Compound, Symmetry, System, Method, Remark, Result
La9Mn2Sn3, P-3m1, -, r²SCAN, -, volume 30 Å³/atom
C16H22Br6F2N2Sn, P-1, -, r2SCAN+D3(BJ), doubtful: two programs disagree under rVV10, hole mass (harmonic mean over directions) 4.516 m_e
C4N5Se3, P-1, "biaxial ε∥ = -2%, (001) plane", rVV10, "doubtful: the average over energy may be far from the value at the Fermi level itself, and can even change the other way", density of states within about 0.4 eV of the Fermi level 0.181 states/eV per atom
Fe2Mn3Pd4, C2/m, -, PBEsol, not the ground state, net magnetic moment 2.0 μB/atom
HfTiRh6In4, Amm2, -, r²SCAN, -, density of states within about 0.4 eV of the Fermi level 0.459 states/eV per atom
KNCO, R3m, -, r²SCAN, -, lowest optical phonon at the zone centre (negative if imaginary) 120.0 cm⁻¹; mean electronic relative permittivity 2.006; long-wavelength refractive index (mean over directions) 1.416; birefringence (extraordinary less ordinary index) 0.212
In2Al2BP5, Cm, "biaxial ε∥ = -2.4%, (010) plane", HSE06, -, longest distance from B to its first shell of neighbours 2.198 Å; strain normal to the (010) plane 1.758 %
Sc4CdCu2Zn, R-3m, "biaxial ε∥ = +0.75%, (0001) plane", r2SCAN+D3(BJ)-ATM, -, volume 19 Å³/atom